Compound & Space group & Theory & Calculated band gap [eV] \\
\hline
MgCN2 & R-3m & vdW-DF2 & 3.75 \\